DFT results

r²SCAN run on orthorhombic Ni3Ga2GeSi3 in Cmce finished: average volume per atom = 13.5 Å³/atom
r²SCAN run on monoclinic La6O8(O2) in C2/m finished: average volume per atom = 16.3 Å³/atom
SCAN run on tetragonal Sr4Ru7P8 in P4_2/mmc finished: average volume per atom = 18.7 Å³/atom
r²SCAN run on W16Mo15Ru in Immm finished: average volume per atom = 15.7 Å³/atom
PBEsol run on tetragonal LiNi2Si2 in I4/mmm finished: average volume per atom = 13.2 Å³/atom
r²SCAN+D4 run on GeTe2 in P3m1 finished: average volume per atom = 29.7 Å³/atom
HSE06 run on triclinic KLiCuPO4 in P1 finished: average volume per atom = 13.8 Å³/atom
r²SCAN run on orthorhombic Ba2C3 in Pnnm finished: average volume per atom = 23.4 Å³/atom
r²SCAN run on CaOs2 in P63/mmc finished: average volume per atom = 17.6 Å³/atom
LAK run on monoclinic Ba24Ca24Mg23Si3P46 in Cm finished: average volume per atom = 26.9 Å³/atom
r²SCAN run on tetragonal Sc4Co2GaGe in P4/mmm finished: average volume per atom = 17.3 Å³/atom
r²SCAN run on CeCo2P2 in P4/nmm finished: average volume per atom = 14.2 Å³/atom
r²SCAN run on rhombohedral Hg2Zn2Ti9N8 in R-3m, spin-restricted finished: average volume per atom = 11.5 Å³/atom
r²SCAN run on monoclinic Ba2SrZrH2O4 in P2_1/c finished: average volume per atom = 16.5 Å³/atom
r²SCAN+rVV10 run on NaLa5S8 in I-4 finished: average volume per atom = 23.6 Å³/atom
r²SCANh run on tetragonal TlGaO2 in P4_12_12 finished: average volume per atom = 16.4 Å³/atom
r²SCAN+rVV10 run on tetragonal GaGeSe4 in I-42m finished: average volume per atom = 26.0 Å³/atom
r²SCAN run on Sr2FeCrO8 in P-1 finished: average volume per atom = 14.2 Å³/atom
r²SCAN run on ThSiN in R-3m finished: average volume per atom = 19.3 Å³/atom
r²SCAN+rVV10 run on Rh2Bi in P63/mmc finished: average volume per atom = 16.9 Å³/atom
r²SCAN run on rhombohedral Ni4Ga3Ge4 in R3m finished: average volume per atom = 14.4 Å³/atom
r²SCAN run on monoclinic KBa2LaPd4 in P2_1/m finished: average volume per atom = 29.4 Å³/atom
r²SCAN run on trigonal IrPt2 in P-3m1 finished: average volume per atom = 14.9 Å³/atom
r²SCAN run on tetragonal Ir3O7 in P4_2/mnm finished: average volume per atom = 11.0 Å³/atom
r²SCAN run on monoclinic ordered Mg1.5Hg0.5Al2Se5 in C2 finished: average volume per atom = 26.0 Å³/atom
r²SCAN run on cubic Ca3Y3Al2 in Im-3m finished: average volume per atom = 29.1 Å³/atom
r²SCAN run on cubic Zr2Co3Sn2 in Pn-3m finished: average volume per atom = 17.1 Å³/atom
r²SCAN+rVV10 run on rhombohedral Ba2La2Bi2Sb in R-3m finished: average volume per atom = 43.8 Å³/atom
r²SCAN run on cubic CoCuBeSi in F-43m finished: average volume per atom = 10.1 Å³/atom
r²SCAN+rVV10 run on tetragonal Pb2Sn7Te10 in P4/mmm finished: average volume per atom = 32.9 Å³/atom
r²SCAN run on orthorhombic SiB3 in Imma finished: average volume per atom = 10.2 Å³/atom
r²SCAN run on orthorhombic MgBe2Cl6 in Fdd2 finished: average volume per atom = 24.9 Å³/atom